Calculated properties

rev-vdW-DF2 predicts that CH₃O adsorbed on Ru(0001) precovered with 1.3 cod per nm² (1.59 nm² cell, cod: 1,5-cyclooctadiene) (remark: this method missed its lab check on clean surfaces; the clean surface's cell may differ in width) has an E_ads − E_ads(clean surface), positive if weaker of 0.13 eV.